Q: What does r2SCAN+rVV10 give for the reaction GeH3* → GeH* + H2(g) (elimination from an adsorbed fragment; the group's H leaves with one of its own H atoms) at the two atoms of one dimer (Ge-GeH3 and Ge-H) on otherwise H-terminated Si(001)-(2×1) (surface supercell of 2.36 nm²)?
A: The d(H–H) at the TS (bond formed) is 1.27 Å, the TS bond length of the shorter of the two Ge–H bonds that are cleaved is 1.58 Å, the TS bond length of the longer of the two Ge–H bonds that are cleaved is 1.70 Å and the lower bound on the TS imaginary frequency is 1092 cm^-1.